Calculated properties

[r²SCAN] tetragonal (P42/nmc) Hf0.5Zr0.5O2 doped with 6.25 at.% Si (cation basis), lattice-matched to the polar phase's (001) plane under -1% biaxial strain, own minimum-energy orientation, cation disorder from a single Hf15Zr15Si2O64 SQS (remark: the same calculation in r2SCAN+rVV10 missed its lab check; the monoclinic phase is strongly distorted; the tetragonal cell is distorted, and is tetragonal only on average): relative energy ΔE (vs. monoclinic film) = 1.0 meV per formula unit